Computed values

Q: What does r2SCAN meta-GGA give for cesium octahydrotriborate in Cmcm?
A: The modulus of rigidity is 5.8 GPa, the Young's modulus is 14.7 GPa, the Poisson's ratio ν is 0.27, the theoretical density is 2.06 g/cm^3, the bulk modulus of elasticity is 10.9 GPa and the universal elastic anisotropy index is 2.2.

Q: What does r2SCAN+rVV10 give for Ba2MgSb2 in Ibam?
A: The modulus of rigidity is 17.2 GPa, the Young's modulus is 44.3 GPa, the Poisson's ratio ν is 0.29, the theoretical density is 4.81 g/cm^3, the bulk modulus of elasticity is 34.7 GPa and the universal elastic anisotropy index is 0.34.

Q: What does r2SCAN+U give for F5Fe4O3 in Cmcm?
A: The modulus of rigidity is 58.5 GPa, the Young's modulus is 155 GPa, the Poisson's ratio ν is 0.32, the theoretical density is 4.50 g/cm^3, the bulk modulus of elasticity is 145 GPa and the universal elastic anisotropy index is 1.6.

Task: estimate the r2SCAN meta-GGA result for AgIn5O8 in F-43m.
Answer: modulus of rigidity 34.1 GPa, Young's modulus 94.7 GPa, Poisson's ratio ν 0.39, theoretical density 6.92 g/cm^3, bulk modulus of elasticity 142 GPa and universal elastic anisotropy index 0.26

Task: estimate the r2SCAN meta-GGA result for LaZr4S8 in R-3m.
Answer: modulus of rigidity 36.5 GPa, Young's modulus 90.3 GPa, Poisson's ratio ν 0.24, theoretical density 4.00 g/cm^3, bulk modulus of elasticity 55.1 GPa and universal elastic anisotropy index 0.93

Task: estimate the r2SCAN meta-GGA result for MgPd5S in P4/mmm.
Answer: modulus of rigidity 49.5 GPa, Young's modulus 134 GPa, Poisson's ratio ν 0.35, theoretical density 9.16 g/cm^3, bulk modulus of elasticity 149 GPa and universal elastic anisotropy index 0.46

Q: What does r2SCAN meta-GGA give for C4NbZr4 in I4/m?
A: The modulus of rigidity is 129 GPa, the Young's modulus is 317 GPa, the Poisson's ratio ν is 0.23, the theoretical density is 6.62 g/cm^3, the bulk modulus of elasticity is 198 GPa and the universal elastic anisotropy index is 0.11.

Q: What does r2SCAN meta-GGA give for BaSrAg2Te2F2 in P4mm?
A: The modulus of rigidity is 20.0 GPa, the Young's modulus is 52.8 GPa, the Poisson's ratio ν is 0.32, the theoretical density is 6.37 g/cm^3, the bulk modulus of elasticity is 47.6 GPa and the universal elastic anisotropy index is 0.61.

Q: What does r2SCAN+U give for LaNiO2(O2) in P-1?
A: The modulus of rigidity is 45.0 GPa, the Young's modulus is 119 GPa, the Poisson's ratio ν is 0.32, the theoretical density is 5.62 g/cm^3, the bulk modulus of elasticity is 107 GPa and the universal elastic anisotropy index is 1.3.

Q: What does r2SCAN meta-GGA give for CoNSr2Zn in P4/mmm?
A: The modulus of rigidity is 33.5 GPa, the Young's modulus is 84.5 GPa, the Poisson's ratio ν is 0.26, the theoretical density is 4.92 g/cm^3, the bulk modulus of elasticity is 55.5 GPa and the universal elastic anisotropy index is 2.3.

Task: estimate the r2SCAN+rVV10 result for Hf(SO4)2·4H2O in Fddd.
Answer: modulus of rigidity 25.6 GPa, Young's modulus 69.0 GPa, Poisson's ratio ν 0.35, theoretical density 3.63 g/cm^3, bulk modulus of elasticity 64.2 GPa and universal elastic anisotropy index 4.3

Q: What does r2SCAN meta-GGA give for P2PtS3Y6 in C2/m?
A: The modulus of rigidity is 51.3 GPa, the Young's modulus is 129 GPa, the Poisson's ratio ν is 0.25, the theoretical density is 5.48 g/cm^3, the bulk modulus of elasticity is 87.3 GPa and the universal elastic anisotropy index is 0.57.

Q: What does r2SCAN meta-GGA give for BaCo8P4 in I4/m?
A: The modulus of rigidity is 79.3 GPa, the Young's modulus is 203 GPa, the Poisson's ratio ν is 0.28, the theoretical density is 7.08 g/cm^3, the bulk modulus of elasticity is 152 GPa and the universal elastic anisotropy index is 0.66.

Task: estimate the r2SCAN meta-GGA result for AlIrRuTi in F-43m.
Answer: modulus of rigidity 149 GPa, Young's modulus 372 GPa, Poisson's ratio ν 0.25, theoretical density 11 g/cm^3, bulk modulus of elasticity 246 GPa and universal elastic anisotropy index 0.01

Task: estimate the r2SCAN meta-GGA result for V2Mo6Cr in P-3m1.
Answer: modulus of rigidity 108 GPa, Young's modulus 283 GPa, Poisson's ratio ν 0.31, theoretical density 9.20 g/cm^3, bulk modulus of elasticity 255 GPa and universal elastic anisotropy index 0.39

Task: estimate the r2SCAN+rVV10 result for Cl2Hg3Se2 in I2_13.
Answer: modulus of rigidity 6.0 GPa, Young's modulus 16.9 GPa, Poisson's ratio ν 0.40, theoretical density 7.42 g/cm^3, bulk modulus of elasticity 27.8 GPa and universal elastic anisotropy index 3.0
Experimentally, it has a density of 7.65 g/cm³ (cubic, X-ray density).